First-principles data

Compound  System  Functional  Remark  Mean nearest-neighbor distance of Pb [Å]  Displacement of Pb from the lattice site [Å]  Mean nearest-neighbor distance of the replaced atom in the undoped host [Å]
3C-SiC (F-43m) with Pb on 3.12% of the C sites (1.5×10²¹ cm⁻³)  periodic array of neutral dopants, at the undoped r2SCAN lattice, site symmetry -43m  DFT (r2SCAN)  not checked against measurements  2.299  0.00  1.887